{"compound": "V_O + S near the interface of a-SiO2 on a-InGaZnO4 (model 2)", "system": "1.2 Å into the amorphous InGaZnO4 from interface 1", "method": "DFT-r2SCAN", "remark": "one site in one model; not checked against measurements", "binding energy with respect to atomic S (positive = exothermic binding), q = +1 → +1 [eV]": 3.76}